Simulation summary

- CsTlMnCl6 (F-43m): PBE+U mass per unit volume 3.54 g cm⁻³, density of states at the Fermi level 0.02 per eV per atom
- PbCl2-type barium bromide chloride (Pnma): r2SCAN+rVV10 mass per unit volume 4.33 g cm⁻³, energy above the lowest-energy combination of other phases 82 meV/atom, atomization energy per atom 4.42 eV atom⁻¹; vs experiment: BaBrCl (Pnma): density = 4.5 g/cm³ (Eu-doped)
- Zr2Al2C3 (R-3m): DFT-r2SCAN mass per unit volume 5.29 g cm⁻³, energy above the lowest-energy combination of other phases 87 meV/atom, atomization energy per atom 6.53 eV atom⁻¹, density of states at the Fermi level 0.21 per eV per atom
- Cs2NaAgCl6 (Fm-3m): r2SCAN+rVV10 mass per unit volume 3.61 g cm⁻³, energy above the lowest-energy combination of other phases 49 meV/atom, atomization energy per atom 2.96 eV atom⁻¹
- Ta5WTe4 (C2/m), NSP calculation: r2SCAN+rVV10 mass per unit volume 11.84 g cm⁻³, atomization energy per atom 6.27 eV atom⁻¹, density of states at the Fermi level 0.493 per eV per atom
- Hg2PtI6 (P-1): vdW-DF3-opt2 mass per unit volume 7.36 g cm⁻³, energy above the lowest-energy combination of other phases 64 meV/atom
- NaLi2Cl3 (P4_2/mnm): DFT-r2SCAN mass per unit volume 1.66 g cm⁻³, energy above the lowest-energy combination of other phases 49 meV/atom, atomization energy per atom 3.39 eV atom⁻¹
- Ba2AlTaN4 (I-4): DFT-r2SCAN mass per unit volume 6.53 g cm⁻³, atomization energy per atom 5.65 eV atom⁻¹
- Li5Pd6In5 (R-3m): r2SCAN+rVV10 mass per unit volume 8.07 g cm⁻³, energy above the lowest-energy combination of other phases 10 meV/atom, atomization energy per atom 3.57 eV atom⁻¹, density of states at the Fermi level 0.31 per eV per atom
- Li2ZnMo2O5 (Cm): r2SCAN+U mass per unit volume 5.52 g cm⁻³, energy above the lowest-energy combination of other phases 17 meV/atom
- Na3OsN3 (Cmc2_1): DFT-r2SCAN mass per unit volume 4.81 g cm⁻³, atomization energy per atom 3.76 eV atom⁻¹, density of states at the Fermi level 0.067 per eV per atom
- PbAs2O6 (P-31m): DFT-r2SCAN mass per unit volume 6.57 g cm⁻³, energy above the lowest-energy combination of other phases -67 meV/atom, atomization energy per atom 4.24 eV atom⁻¹; vs experiment: density = 6.42 g/cm³ (288 K)
- Na2CO3 (sodium carbonate) (P6_3/mmc): DFT-r2SCAN mass per unit volume 2.44 g cm⁻³, energy above the lowest-energy combination of other phases 27 meV/atom, atomization energy per atom 4.90 eV atom⁻¹; vs experiment: Na2CO3 (C2/m): density = 2.5 g/cm³ (298 K), cohesive energy = 2809.5 kJ/mol (enthalpy of atomisation at 298 K)
- NbNBr (R-3m): r2SCAN+rVV10 mass per unit volume 5.93 g cm⁻³, atomization energy per atom 5.53 eV atom⁻¹, density of states at the Fermi level 0.278 per eV per atom
- CsRuAs (P4/nmm): DFT-PBEsol mass per unit volume 6.43 g cm⁻³, density of states at the Fermi level 0.30 per eV per atom
- SrScCl5 (P21/c): DFT-r2SCAN mass per unit volume 2.62 g cm⁻³, energy above the lowest-energy combination of other phases 14 meV/atom, atomization energy per atom 4.37 eV atom⁻¹
- SrCo3O6 (P-31m): DFT-r2SCAN mass per unit volume 5.02 g cm⁻³, energy above the lowest-energy combination of other phases 18 meV/atom, atomization energy per atom 5.02 eV atom⁻¹, density of states at the Fermi level 0.20 per eV per atom
- PtGaAl (Cmce): DFT-r2SCAN mass per unit volume 9.63 g cm⁻³, energy above the lowest-energy combination of other phases 41 meV/atom, atomization energy per atom 4.81 eV atom⁻¹, density of states at the Fermi level 0.33 per eV per atom
- CaMnSi2O6 (C2/c): r2SCAN+U mass per unit volume 3.54 g cm⁻³, energy above the lowest-energy combination of other phases -7 meV/atom; vs experiment: density = 3.52 g/cm³ (johannsenite)
- LuCo4In (F-43m): DFT-r2SCAN mass per unit volume 10.13 g cm⁻³, energy above the lowest-energy combination of other phases 39 meV/atom, atomization energy per atom 4.42 eV atom⁻¹, density of states at the Fermi level 1.15 per eV per atom
- Zr6FeSb (Fm-3m): DFT-PBE mass per unit volume 7.12 g cm⁻³, energy above the lowest-energy combination of other phases 155 meV/atom, atomization energy per atom 5.77 eV atom⁻¹, density of states at the Fermi level 0.98 per eV per atom
- K2O (potassium oxide) (P4/n), NSP calculation: DFT-r2SCAN mass per unit volume 2.43 g cm⁻³, atomization energy per atom 2.65 eV atom⁻¹; vs experiment: K2O (Fm-3m): cohesive energy = 2.72 eV per atom (heats of formation); K2O (cubic, Fm-3m): density = 2.32 g/cm³ (293 K, listed as specific gravity)
- Gd5P3Se3 (Pmmm): DFT-PBE mass per unit volume 6.39 g cm⁻³, atomization energy per atom 5.07 eV atom⁻¹
- Co2NbO6 (P4_2/mnm): DFT-r2SCAN mass per unit volume 5.87 g cm⁻³, energy above the lowest-energy combination of other phases 71 meV/atom, atomization energy per atom 5.45 eV atom⁻¹, density of states at the Fermi level 0.28 per eV per atom
- TlNiCoSe2 (P4/nmm): DFT-r2SCAN mass per unit volume 7.76 g cm⁻³, energy above the lowest-energy combination of other phases 54 meV/atom, atomization energy per atom 3.59 eV atom⁻¹, density of states at the Fermi level 0.50 per eV per atom
- SbSBr (antimony sulfobromide) (P3m1): r2SCAN+D4 mass per unit volume 4.55 g cm⁻³, energy above the lowest-energy combination of other phases 95 meV/atom; vs experiment: SbSBr (Pnma): density = 4.94 g/cm³ (298 K, X-ray)
- FeInF6 (R-3): r2SCAN+U mass per unit volume 4.36 g cm⁻³, energy above the lowest-energy combination of other phases 7 meV/atom
- double perovskite barium indium tantalate: r2SCAN+rVV10 mass per unit volume 7.80 g cm⁻³, energy above the lowest-energy combination of other phases -78 meV/atom, atomization energy per atom 6.31 eV atom⁻¹
- Li2YbO2 (P-3m1): DFT-r2SCAN mass per unit volume 6.91 g cm⁻³, atomization energy per atom 4.57 eV atom⁻¹
- CaCu2Ga (R-3m): DFT-r2SCAN mass per unit volume 5.21 g cm⁻³, energy above the lowest-energy combination of other phases 12 meV/atom, atomization energy per atom 3.47 eV atom⁻¹, density of states at the Fermi level 0.38 per eV per atom
- Ta4Co3Sn4 (P-43m), NSP calculation: DFT-r2SCAN mass per unit volume 11.31 g cm⁻³, atomization energy per atom 5.37 eV atom⁻¹, density of states at the Fermi level 0.24 per eV per atom
- LiAlSBr2 (P3m1): DFT-r2SCAN mass per unit volume 3.01 g cm⁻³, energy above the lowest-energy combination of other phases 110 meV/atom, atomization energy per atom 3.51 eV atom⁻¹